Calculated properties

## the gas-phase reaction WCl2(NMe2)4 → WCl2(NMe2)3 + NMe2
a collision-limit estimate on PBE0-D3(BJ) results
remark: not checked against measurements
log10 of an upper bound on the high-pressure rate constant in s⁻¹ (200 °C): 2.0
log10 of an upper bound on the high-pressure rate constant in s⁻¹ (300 °C): 5.2